Calculated properties

C2Cl4S2 (space group P21/c), pressurized to 3 GPa by r2SCAN+D3(BJ) → longest S bond length in the first coordination shell 1.816 Å, ΔV/V0 -15.01 %
Ta3Pd (space group Pm-3n) by HSE06 → volume 17.2 Å3/atom
ordered Zr1.5Ti0.5N (space group Amm2) by PBEsol → E_f -1.37 eV/atom
ordered HfSn0.5Si0.5O4 (space group Cmm2) by BEEF-vdW → shear modulus (VRH average) 111.3 GPa, VRH-averaged elastic modulus E 283.1 GPa, ν_VRH 0.272, aggregate compressional wave velocity VP 6.826 km s⁻¹, transverse sound velocity vt of the polycrystalline aggregate 3.820 km s⁻¹
Ge2LaPt2 (space group I4/mmm), lattice parameters set to LaFe2Ge2 values by HSE06 → DOS near EF (about ±0.2 eV) 0.496 states/eV per atom
Mo4Ta (space group I4/m), +2.4% isotropic strain within the (001) plane by PBEsol → lowest zone-center optical phonon frequency (negative if imaginary) 146.2 cm^-1
B3 magnesium selenide, +1.5% isotropic strain within the (001) plane by LDA → low-frequency dielectric constant 7.2
MgPbYZn2 (space group I-4m2) by MACE-MPA-0 (machine-learned potential) (remark: without LO-TO splitting) → highest optical phonon frequency at Γ 241 cm^-1